Computed values

Pt9HfSc2 (P4/mmm), v_{Pt}[0] (site 4 of 4), vs. pure elements, 24 atoms/cell | r2SCAN meta-GGA | formation energy 2.03 eV
ZnIr4La2Ge3 (P-4m2), v_{Ir}[0] (site 1 of 3), vs. pure elements, 30 atoms/cell | DFT (PBEsol) | formation energy 1.58 eV
ordered Hf0.5Ti0.5Rh3 (P4/mmm), Rh_{Ti}[0], vs. pure elements, 32 atoms/cell | r2SCAN+rVV10+SOC | formation energy 2.82 eV
AcScO3 (R-3c), neutral O vacancy, 40-atom cell, from the pure elements | SevenNet-l3i5 (machine-learned potential) | formation energy 5.92 eV
Ga6AsSb5 (C2), Sb_{Ga}[0] (site 3 of 3), vs. pure elements, 36 atoms/cell | DFT-LDA (remark: doubtful: it includes the strain energy of another functional's geometry) | formation energy 1.47 eV
SnIn2AgAu2 (P-4m2), Sn_{Ag}[0], vs. pure elements, 24 atoms/cell | DFT (PBEsol) (remark: doubtful) | formation energy -0.72 eV
ScRhNi4 (F-43m), neutral Sc vacancy, 24-atom cell, from the pure elements | DFT-LDA (remark: doubtful: it includes the strain energy of another functional's geometry) | formation energy 5.69 eV
ordered Sc0.375Ga0.375Al0.25N (P-4), v_{N}[0] (next to 1 Al, 2 Ga and 1 Sc), vs. pure elements, 32 atoms/cell | r2SCAN meta-GGA | formation energy 4.02 eV
Ga4AlSb5 (Cm), neutral Ga vacancy (site 3 of 4), 30-atom cell, from the pure elements | r2SCAN meta-GGA (remark: doubtful: it includes the strain energy of another functional's geometry) | formation energy 2.31 eV
MoTa7 (R-3m), v_{Ta}[0] (next to 14 Ta), 32-atom simulation cell, Mo-rich chemical potentials | r2SCAN meta-GGA | formation energy 3.60 eV
Sc8C3Se3O (R-3m), N_{i}[0], vs. pure elements, 30 atoms/cell | DFT (PBEsol) | formation energy -3.21 eV
Ti2VB2 (P4/mbm), neutral He interstitial, 30-atom cell, from the pure elements | r2SCAN meta-GGA | formation energy 2.99 eV
ordered RuCl2.5I0.5 (Amm2), Xe_{i}[0], vs. pure elements, 32 atoms/cell | optB86b-vdW (remark: doubtful: it includes the strain energy of another functional's geometry) | formation energy 2.59 eV
Cu3Au13 (Amm2), v_{Au}[0] (site 5 of 7), 32-atom simulation cell, Au-rich chemical potentials | DFT (PBEsol) | formation energy 0.88 eV
Cu7Al (Fm-3m), neutral Cu vacancy (next to 12 Cu), 32-atom cell, Al-rich | r2SCAN+D3(BJ) | formation energy 1.08 eV
Ti7CN6 (C2/m), v_{Ti}[0] (site 4 of 4), vs. pure elements, 42 atoms/cell | MACE-MPA-0 (machine-learned potential) | formation energy 3.65 eV
In3Pt12Rh (P4/mmm), v_{Pt}[0] (site 3 of 5), vs. pure elements, 32 atoms/cell | r2SCAN meta-GGA | formation energy 1.02 eV
HfTiSi4 (Pmma), neutral Si vacancy (site 1 of 4), 48-atom cell, from the pure elements | optB88-vdW (remark: doubtful: it includes the strain energy of another functional's geometry) | formation energy 0.29 eV
Sb2SnSe5 (P1), neutral Se vacancy (site 1 of 5), 32-atom cell, from the pure elements | r2SCAN+rVV10 | formation energy 1.26 eV
Al3ZnCu4 (Pmma), v_{Zn}[0], vs. pure elements, 32 atoms/cell | DFT (PBEsol) | formation energy 0.98 eV
MoW6Ta5 (Immm), v_{W}[0] (next to 2 Mo and 6 Ta), vs. pure elements, 24 atoms/cell | DFT (PBEsol) | formation energy 3.64 eV
Cu6YGe2 (P4/mmm), v_{Cu}[0] (14-fold site), vs. pure elements, 36 atoms/cell | r2SCAN+rVV10 | formation energy 0.94 eV
VMo3Se4Te4 (P3m1), Va_{Te}[0] (site 3 of 4), vs. pure elements, 36 atoms/cell | rVV10 | formation energy 2.33 eV
ordered BaMg0.5Zn1.5Al2 (P-4m2), v_{Ba}[0], vs. pure elements, 30 atoms/cell | PET-MAD-S 1.6 (machine-learned potential) | formation energy 3.21 eV
CoZrScGe2 (C2/m), Zr_{i}[0], vs. pure elements, 30 atoms/cell | PET-OMat-S (machine-learned potential) | formation energy 3.73 eV
C14 Laves phase V2Ta, Va_{Ta}[0], 36-atom simulation cell, Ta-rich chemical potentials | HSE06 hybrid DFT (remark: doubtful: it includes the strain energy of another functional's geometry) | formation energy 7.11 eV
ZnPd14As (Amm2), Zn_{Pd}[0] (site 2 of 7), vs. pure elements, 32 atoms/cell | r2SCAN meta-GGA | formation energy -1.39 eV
NiTi4Zr3Si8 (Pm), Ni_{i}[0], vs. pure elements, 32 atoms/cell | BLYP (remark: doubtful: it includes the strain energy of another functional's geometry) | formation energy 0.16 eV
Sb4SSeTe4, neutral Sb vacancy (site 4 of 4) in a sheet, 20-atom cell, from the pure elements | DFT (PBEsol) (remark: doubtful) | formation energy 1.60 eV
Fe4ZrCaSi4 (P4/mmm), v_{Si}[0] (4-fold site), vs. pure elements, 40 atoms/cell | r2SCAN meta-GGA (remark: doubtful: it relaxed to a cell whose proportions differ from the given one's by over 8%) | formation energy 2.25 eV
Hf3NbC4 (Cmmm), neutral C interstitial, 32-atom cell, from the pure elements | r2SCAN meta-GGA | formation energy 4.62 eV
SnPb4Se4Te (Cm), Se_{Pb}[0] (site 3 of 4), vs. pure elements, 30 atoms/cell | r2SCAN meta-GGA | formation energy 2.70 eV